First-principles data

RbLaSeTe (R3m); PET-OMAD-S (machine-learned potential); mean atomic volume: 36.2 Å^3/atom
Rb2PdF6 (P-3m1); vdW-DF2; elastic stiffness coefficient c33: 41.45 GPa; elastic stiffness coefficient c44: 9.32 GPa; νH: 0.314; longitudinal sound velocity vl (polycrystalline): 3.339 km s⁻¹; transverse wave speed cT in a polycrystalline solid: 1.738 km s⁻¹; θD from the mean sound velocity: 224.5 K
VSb2 (I4/mcm); DFT (PBEsol); N(E) within ~0.2 eV of EF: 0.837 states/eV per atom
In3Ge2Bi2 (C2/m, No. 12); DFT (PBEsol); mean Ge-site bond distance (CN = 6): 2.817 Å
rock-salt CdO; rev-vdW-DF2; computed band gap: 0.00 eV; vs measured: optical gap = 2.1 eV (mostly optical values, may exceed electronic gap)
CaPtGaAl2 (I4mm, No. 107); DFT (r2SCAN); basal-plane resistivity due to electron-phonon scattering at 300 K: 12.63 μΩ cm; phonon resistivity ρph parallel to c at T = 300 K: 11.39 μΩ cm; electron-phonon mass enhancement parameter λ: 0.383; mean free path of electrons at 300 K: 10.55 nm
PtCu2Al (Pmm2, No. 25); SCAN+rVV10; formation enthalpy: -0.56 eV/atom
Pd5AgSe (P4/mmm); DFT (PBEsol) (remark: doubtful); N(E) within ~0.2 eV of EF: 0.493 states/eV per atom
MgY2Li (P4mm, No. 99); LAK; formation enthalpy: 0.01 eV/atom
Cs2HSeI (P21/m, No. 11); hybrid DFT (HSE06); computed Eg^dir: 4.062 eV
HfCuGaAl (Pmmm, No. 47); DFT (LDA); mean atomic volume: 15.0 Å^3/atom
Al4CS2O2 (Cmc21, No. 36); DFT (LDA); effective mass of electrons: 0.34 m0
InGaAl2P4 (Cm, No. 8); DFT (PBEsol); computed band gap: 1.43 eV
CaZrGe2O7 (C2, No. 5); r2SCAN+D3(BJ)-ATM (remark: doubtful); orientationally averaged effective hole mass (harmonic average): 2.151 m0
ZrAuBr6 (P-1); HSE06+D3(BJ); formation enthalpy: -1.10 eV/atom
Ti2Rh2Co3Ni (Fmmm, No. 69); MACE-MPA-0 (machine-learned potential); bulk modulus B: 191 GPa